We ran HSE06-D3(BJ)//r2SCAN+rVV10 on the reaction O-H* + HfCp2Me2 → O-Hf(C5H5)2Me* + CH4 (HfCp2Me2 = bis(cyclopentadienyl)dimethylhafnium) on amorphous SiO2 with 4.1 OH per nm² (1.45 nm² cell) (remark: not checked against measurements; one patch of a glass that a learned potential made; the slab has a lower form) and found that its ΔE, separated reactants → adsorbed products is -2.76 eV, its overall energy change of reaction from isolated reactants to isolated products is -2.58 eV and its by-product desorption energy is 0.18 eV.

We ran PBE0-D3(BJ)//ωB97X-D3(BJ) on the gas-phase dissociative electron attachment e⁻ + SiF3(OMe) → SiF3 + OCH3⁻ (remark: not checked against measurements) and found that its thermodynamic threshold energy at 0 K is 3.71 eV.

We ran PBE0-D3(BJ)/SMD//B3LYP-D4 on the aqueous oxidation of the Si-Si bond of SiF-Si at a corner of a ten-atom cage cut from silicon and capped with H, as on a (111) face (a cluster model of silicon) by peracetic acid (microsolvated by 3 additional H2O, c(etchant) = 1 mol/L, oxidation in multiple steps) (remark: this method missed its lab check; the change with temperature is unreliable) and found that its log10 of the Eyring rate constant per bond (s⁻¹) at 80 °C and 1 M etchant is 0.3.

We ran r2SCAN + dilute-defect thermodynamics on Ni5Al3 in Cmmm (Al-rich by 0.2 at.%, lattice parameter a smaller than b) (remark: this method missed its lab check on diffusion in compounds; a lower path may exist; a lower form of the defect may exist) and found that its effective activation energy for diffusion along b via the Ni antisite-vacancy pair at 300 °C (formation + migration) is 4.74 eV.

We ran rev-vdW-DF2 on the reaction Al(acac)I* → AlI* + acac* on Al-terminated θ-CuAl2(001) (acac: acetylacetonate) (remark: this method puts whole depositions too far uphill; the surface itself rearranges) and found that its Δ_rE for separately adsorbed species is 0.42 eV.

We ran PBEsol on HSE06 geometries on the In_Al defect in α-alumina (charge +1, spin 1/2, about C1 symmetry, nucleus: Al with 6 O at 1.82 to 1.96 Å, 1.95 Å from the atom with the most spin) and found that its net spin within the atom's Voronoi cell is -0.002 electrons.

When the reaction cyclo[C(CH2CH3)CH2CH2CH2CH]* → cyclo[C(CH2CH3)CH2CH2CHCH]* + H* on Ru(10-15) is calculated with RPBE//rev-vdW-DF2, the activation energy (E_a) relative to the adsorbed reactant state is 0.23 eV and the saddle-point energy with respect to the gaseous reactant is -0.27 eV.

When a Ga atom (bonded to 4 O; 2.37 Å from the defect) at interstitial H (charge -1; as a hydroxyl; nearest metals Ga at 2.4 Å, In at 2.6 Å, In at 2.6 Å, In at 2.6 Å and In at 2.9 Å) in amorphous In-Ga-Zn-O (In:Ga:Zn = 2:2:1) is calculated with LAK on r2SCAN geometries (remark: such values missed their lab check; a learned potential made the glass; it may ionize in a larger cell; metals trap two of the electrons, and in HSE06 such forms are almost never as stable as charge +1), the NQCC C_Q for Ga-71 is -7.8 MHz.

We ran r2SCAN+rVV10 on Sb/1H-MoS2 free-standing monolayer with one S2 double vacancy, both S atoms of a column removed (one Sb atom) (remark: not checked against measurements) and found that its energy barrier for passing through the monolayer from the landing site is 3.57 eV.

We ran r²SCAN on Hf-substituted beta-Ga2O3 (C2/m, Ga-site fraction 2.5%, dopant concentration 9.5×10²⁰ cm⁻³) (periodic array of neutral dopants, site beside 6 O, at the undoped r2SCAN lattice) (remark: not checked against measurements) and found that its mean stress-free linear lattice strain is 0.435 %, its lattice strain along a if the cell were freed is 0.500 %, its lattice strain along b if the cell were freed is 0.419 %, its lattice strain normal to a and b if the cell were freed is 0.387 %, its linear lattice strain per unit dopant concentration is 4.58 Å^3 and its calculated bandgap shift caused solely by the dopants' lattice strain is -0.104 eV.

We ran transition-state theory on r2SCAN+rVV10 on the reaction Ge-H* + BuSH → Ge-SBu* + H2 (BuSH = butanethiol) on Si0.5Ge0.5(100)-(2×1), with one H on each dimer atom (1.22 nm² cell, gas at 10 Pa) (remark: this method missed its lab check on sticking probabilities; one random arrangement of the alloy; with estimated vibrations) and found that its log10 of the net rate per site in s⁻¹ at 150 °C, ignoring competing reactions is -17.5, its log10 of the net rate per site in s⁻¹ at 250 °C, ignoring competing reactions is -14.3, its log10 of the net rate per site in s⁻¹ at 350 °C, ignoring competing reactions is -12.2 and its log10 of the net rate per site in s⁻¹ at 450 °C, ignoring competing reactions is -10.6.

We ran rev-vdW-DF2 on Zn in place of one Si atom 4.5 Å below the Mo/Si-terminated tetragonal MoSi2(110) surface and found that its height of the zinc atom over the uppermost atoms of the pristine surface is -4.55 Å, its Zn displacement from the ideal lattice site is 0.04 Å, its closest zinc–silicon contact distance is 2.58 Å, its closest zinc–molybdenum contact distance is 2.67 Å, its Bader charge on Zn is 0.06 e and its largest atomic displacement in the host lattice is 0.08 Å.

We ran BEEF-vdW on rescaled rev-vdW-DF2 geometries on Ni-substituted CoAl(110) (one Al replaced in the terminating Al/Co plane) (remark: the same calculation in rev-vdW-DF2 missed its lab check on pure metals) and found that its formation energy of substitutional Ni with respect to elemental solid Al and ferromagnetic bulk Ni is 1.70 eV and its E_seg (vs. equivalent site 4.1 Å deep, negative when this site is preferred) is -0.08 eV.

When a pair of neutral Se and Cs atoms in vacuum (unrestricted formalism, lowest electronic state obtained) is calculated with scalar-relativistic r2SCAN, the ⟨S²⟩ value at R = 0.3 Å is 0.76, the ⟨S²⟩ value at R = 0.35 Å is 0.75, the ⟨S²⟩ value at R = 0.4 Å is 0.75, the ⟨S²⟩ value at R = 0.45 Å is 0.75, the ⟨S²⟩ value at R = 0.5 Å is 3.76 and the ⟨S²⟩ value at R = 0.6 Å is 8.76.

When H_i near the a-ZrO2/a-Al2O3 interface (1.7 Å from interface 1 in a-Al2O3, bonded to 1 O for q = +1 and to 1 Al for q = -1) is calculated with HISS (remark: one site in one model; shallow levels aren't counted), the stable charge state at the VBM of amorphous ZrO2 is 1 e and the most stable charge state when E_F lies at the CBM of a-ZrO2 is -1 e.

We ran PBEsol ΔSCF on r2SCAN+rVV10 geometries on a surface Al atom (bonded to 6 Al, and to N of the adsorbate; 0.3 Å above the adsorbate-free surface's top heavy atom) beside intact adsorbed NH3 on Al(111) (clean surface) (at a coverage of 0.91/nm²) (remark: its lab check passed, but had no case like this) and found that its E_B(Al 2p3/2) (E_F = 0, calibrated to one experimental line) is 73.10 eV and its aluminum 2p3/2 core-electron binding energy shift (ΔCEBE) from the same level in the substrate is 0.46 eV.

We ran r2SCAN+rVV10 on monoclinic (P21/c) ZrO2 with Sc on 6.25% of the cation sites and compensating vacancies on 1.56% of the O sites (clamped to the polar phase's (111) plane at -1% biaxial strain, in its own lowest orientation, one quasi-random Zr30Sc2O63 cell) (remark: not checked against measurements; the monoclinic phase is strongly distorted) and found that its energy referenced to the polar Pca21 film is 24.7 meV per formula unit.

We ran r2SCAN+rVV10 on the band of the Si-Si stretch of SiH3 bonded to Si (mixed with the motion of the slab's own bonds; Si-Si stretch of SiH2 bonded to two Si; one mode per cell) at the reacting site before the step Si2H5* → SiH* + SiH4(g) (at two bonded surface atoms (Si-Si2H5 and Si-H)) on otherwise hydrogen-terminated Si(110) surface (1.3 nm² supercell) and found that its average length of the bonds undergoing the stretching vibration is 2.340 Å and its longitudinal interatomic force constant (Cartesian IFC) of the bond is 9.3 eV/Å².

When one CO molecule in glassy Si4O5N2 (at the migration bottleneck of one glass model, inside a ring with 8 Si, 3 N and 5 O members, centred 1.92 Å from the nearest atom before gas insertion, tightest contact 2.34 Å from guest C to host O) is calculated with rev-vdW-DF2 on r2SCAN+rVV10 geometries (remark: not checked against measurements; a learned potential made the glass; for the intact gas, which may also react with the glass), the E_a for permeation (highest transition state on the easiest route through the glass vs. the free gas) is 1.06 eV and the diffusion activation energy E_D (maximum along the most favourable pathway through the glass, measured from the most stable site) is 1.12 eV.

We ran HSE on interstitial O in a stack of amorphous SiO2 sandwiched between W(110) electrodes, with an excess of 1.8 O per nm² (d = 1.2 Å from the electrode's outermost plane, interface 1, 8.8×10¹³ cm^-2) (remark: one site in one model; not checked against measurements) and found that its formation energy with the electron reservoir at the electrode Fermi level and O2 molecules as the atomic reservoir is -4.01 eV.

When a normal As-As bond close to the interface between Al2O3 and the As-terminated In0.5Ga0.5As(001) surface (1.2 Å into the In0.5Ga0.5As from interface 2, the lower As-terminated (001) face of In0.5Ga0.5As against Al2O3, total charge 0, reaction: As-As + H2 → As-H + H-As) is calculated with HISS + transition-state theory with a kT/h prefactor (remark: one path at one site in one model; a higher saddle may be missing; more than one step, with one saddle converged; not checked against measurements), the log10(k_f/s⁻¹) with zero-point energy correction at 125 °C is 3.5, the log10(k_f/s⁻¹) with zero-point energy correction at 400 °C is 7.6, the zero-point-corrected log10 of the reverse reaction rate in s⁻¹ at 125 °C is 1.0 and the zero-point-corrected log10 of the reverse reaction rate in s⁻¹ at 400 °C is 6.1.

When gaseous SiCl(OH) (name: chloro(hydroxo)silicon) is calculated with ωB97M-V//ωB97X-D3(BJ), the Si 3s contribution to the orbital from which the electron is removed in vertical ionisation is 40 %, the Si 3p contribution to the orbital from which the electron is removed in vertical ionisation is 26 %, the Cl 3p contribution to the orbital from which the electron is removed in vertical ionisation is 24 % and the root-mean-square orbital radius r_rms of the electron removed by vertical ionization is 1.7 Å.

When the gas-phase reaction SiBr → Si + Br is calculated with a collision-limit estimate on ωB97M(2)//PBE0-D3(BJ) (remark: not checked against measurements), the log10 k_∞ (s⁻¹), upper bound, 200 °C is -24.7, the log10 k_∞ (s⁻¹), upper bound, 300 °C is -17.8 and the log10 k_∞ (s⁻¹), upper bound, 400 °C is -13.0.

When the formation of HCl* and Al* from AlCl* and H* on Ir(111) is calculated with harmonic transition-state theory on optB88-vdW//rev-vdW-DF2 (remark: the same calculation in rev-vdW-DF2 missed its lab check on barriers; no saddle was found on the path), the log10 of the forward rate coefficient in s⁻¹ per surface site at 200 °C, for unit coverages of the reactants is -9.5, the log10 of the forward rate coefficient in s⁻¹ per surface site at 300 °C, for unit coverages of the reactants is -5.3, the log10 of the forward rate coefficient in s⁻¹ per surface site at 400 °C, for unit coverages of the reactants is -2.3 and the base-10 logarithm of the per-site reverse rate constant in s⁻¹ at 300 °C and unit coverages is 13.1.